Na2Li2MnO4 (C2/m) / r²SCAN+U shifted to the HSE06 gap / lowest photon energy with direct absorption coefficient α_dir ≥ 1 μm⁻¹ 3.36 eV / calculated offset of the absorption onset above the band gap 0.46 eV / lowest photon energy with direct absorption coefficient α_dir ≥ 10 μm⁻¹ 3.78 eV / direct optical absorption coefficient α at λ = 589 nm 0.00 per μm / ideal solar cell efficiency η (thickness L = 0.5 μm, direct absorption) 1.6 %
Rb2HfO3 (Cmcm) / r²SCAN shifted to the HSE06 gap / lowest photon energy with direct absorption coefficient α_dir ≥ 1 μm⁻¹ 5.65 eV / calculated offset of the absorption onset above the band gap 0.60 eV / lowest photon energy with direct absorption coefficient α_dir ≥ 10 μm⁻¹ 6.27 eV / direct optical absorption coefficient α at λ = 589 nm 0.00 per μm / ideal solar cell efficiency η (thickness L = 0.5 μm, direct absorption) 0.0 %
C8H9BrF3NO (P1) / r²SCAN+rVV10 shifted to the HSE06 gap / lowest photon energy with direct absorption coefficient α_dir ≥ 1 μm⁻¹ 5.35 eV / calculated offset of the absorption onset above the band gap 0.08 eV / lowest photon energy with direct absorption coefficient α_dir ≥ 10 μm⁻¹ 5.44 eV / direct optical absorption coefficient α at λ = 589 nm 0.00 per μm / ideal solar cell efficiency η (thickness L = 0.5 μm, direct absorption) 0.0 %
CdBeSe2 (I-42d) / r²SCAN shifted to the HSE06 gap / lowest photon energy with direct absorption coefficient α_dir ≥ 1 μm⁻¹ 2.86 eV / calculated offset of the absorption onset above the band gap 0.10 eV / lowest photon energy with direct absorption coefficient α_dir ≥ 10 μm⁻¹ 3.81 eV / direct optical absorption coefficient α at λ = 589 nm 0.00 per μm / ideal solar cell efficiency η (thickness L = 0.5 μm, direct absorption) 6.3 %
Fr2LiH3 (Cmcm) / r²SCAN+rVV10 shifted to the HSE06 gap / lowest photon energy with direct absorption coefficient α_dir ≥ 1 μm⁻¹ 3.79 eV / calculated offset of the absorption onset above the band gap 0.07 eV / lowest photon energy with direct absorption coefficient α_dir ≥ 10 μm⁻¹ 4.03 eV / direct optical absorption coefficient α at λ = 589 nm 0.00 per μm / ideal solar cell efficiency η (thickness L = 0.5 μm, direct absorption) 0.3 %
LiSrGaN2 (C2/m) / r²SCAN shifted to the HSE06 gap / lowest photon energy with direct absorption coefficient α_dir ≥ 1 μm⁻¹ 3.21 eV / calculated offset of the absorption onset above the band gap 0.04 eV / lowest photon energy with direct absorption coefficient α_dir ≥ 10 μm⁻¹ 3.93 eV / direct optical absorption coefficient α at λ = 589 nm 0.00 per μm / ideal solar cell efficiency η (thickness L = 0.5 μm, direct absorption) 2.7 %
Rb2Tl2PbBr6 (C2/m) / r²SCAN shifted to the HSE06 gap + spin-orbit coupling / lowest photon energy with direct absorption coefficient α_dir ≥ 1 μm⁻¹ 3.20 eV / calculated offset of the absorption onset above the band gap 0.10 eV / lowest photon energy with direct absorption coefficient α_dir ≥ 10 μm⁻¹ 3.38 eV / direct optical absorption coefficient α at λ = 589 nm 0.00 per μm / ideal solar cell efficiency η (thickness L = 0.5 μm, direct absorption) 2.7 %
Cs4PdAs2S8 (P-1) / r²SCAN+rVV10 shifted to the HSE06 gap / lowest photon energy with direct absorption coefficient α_dir ≥ 1 μm⁻¹ 3.08 eV / calculated offset of the absorption onset above the band gap 0.11 eV / lowest photon energy with direct absorption coefficient α_dir ≥ 10 μm⁻¹ 3.57 eV / direct optical absorption coefficient α at λ = 589 nm 0.00 per μm / ideal solar cell efficiency η (thickness L = 0.5 μm, direct absorption) 3.4 %
MgAl2O4 (R3m) / r²SCAN shifted to the HSE06 gap / lowest photon energy with direct absorption coefficient α_dir ≥ 1 μm⁻¹ 6.75 eV / calculated offset of the absorption onset above the band gap 0.40 eV / lowest photon energy with direct absorption coefficient α_dir ≥ 10 μm⁻¹ 7.59 eV / direct optical absorption coefficient α at λ = 589 nm 0.00 per μm / ideal solar cell efficiency η (thickness L = 0.5 μm, direct absorption) 0.0 %
KYSnBr6 (P-31c) / r²SCAN+rVV10 shifted to the HSE06 gap / lowest photon energy with direct absorption coefficient α_dir ≥ 1 μm⁻¹ 4.45 eV / calculated offset of the absorption onset above the band gap 0.08 eV / lowest photon energy with direct absorption coefficient α_dir ≥ 10 μm⁻¹ 4.45 eV / direct optical absorption coefficient α at λ = 589 nm 0.00 per μm / ideal solar cell efficiency η (thickness L = 0.5 μm, direct absorption) 0.0 %
C2H6O2S (Cmcm) / r²SCAN+rVV10 shifted to the HSE06 gap / lowest photon energy with direct absorption coefficient α_dir ≥ 1 μm⁻¹ 8.07 eV / calculated offset of the absorption onset above the band gap 0.08 eV / lowest photon energy with direct absorption coefficient α_dir ≥ 10 μm⁻¹ 8.59 eV / direct optical absorption coefficient α at λ = 589 nm 0.00 per μm / ideal solar cell efficiency η (thickness L = 0.5 μm, direct absorption) 0.0 %
CaAgIrF6 (P-31c) / r²SCAN shifted to the HSE06 gap + spin-orbit coupling / lowest photon energy with direct absorption coefficient α_dir ≥ 1 μm⁻¹ 3.91 eV / calculated offset of the absorption onset above the band gap 0.35 eV / lowest photon energy with direct absorption coefficient α_dir ≥ 10 μm⁻¹ 5.45 eV / direct optical absorption coefficient α at λ = 589 nm 0.00 per μm / ideal solar cell efficiency η (thickness L = 0.5 μm, direct absorption) 0.2 %